DFT results

α-cristobalite SiO2(101) surface with 4.9 single silanol groups per nm², Zr atom (in Cl3Zr; bonded to 3 Cl, and to 2 O of the surface) of the adsorbed product of the step O-SiMe3* + ZrCl4 → O-ZrCl3* + SiMe3Cl (earlier: SiMe3(NMe2) binds at O-H and loses NMe2 as HNMe2), surface coverage 0.61 nm⁻²
functional: HSE06 ΔSCF on r2SCAN+rVV10 geometries
remark: not checked against measurements; the product may have lower forms; less sure for a transition metal in a compound
Zr 3d5/2 CLS relative to Zr coordinated to 4 Cl in an isolated ZrCl4 molecule: -0.85 eV

clean (-111) face of ZrO2 in the monoclinic phase, surface Zr atom (bonded to 5 O, and to Cl of the adsorbate; 0.8 Å below the adsorbate-free surface's top heavy atom) beside reacted AlCl3 (split into AlCl2 (on O and Zr) and Cl (on Zr)), surface coverage 0.75 nm⁻²
functional: r2SCAN ΔSCF on r2SCAN+rVV10 geometries
remark: its lab check passed, but had no case like this; other products may be lower; less sure for a transition metal in a compound
Zr 3d5/2 core-level shift with respect to the substrate line: -0.02 eV
initial-state contribution to the Zr 3d5/2 core-level shift relative to the substrate peak: -0.17 eV
final-state term of ΔEB(Zr 3d5/2) relative to the substrate peak: 0.15 eV

Si(100)-(2×1), with one OH and one H on each dimer, and every OH on the same side of the row, Zr atom (bonded to 4 Cl, and to 2 O of the surface) of intact adsorbed ZrCl4, coverage 0.85 per nm²
functional: r2SCAN ΔSCF on r2SCAN+rVV10 geometries
remark: not checked against measurements; less sure, as electrons probably drifted into a level that the hole pulls down; less sure for a transition metal in a compound
Zr 3d5/2 CLS relative to Zr coordinated to 4 Cl in an isolated ZrCl4 molecule: -2.69 eV
final-state contribution to the Zr 3d5/2 core-level shift relative to Zr bonded to 4 Cl in gas-phase ZrCl4: -1.63 eV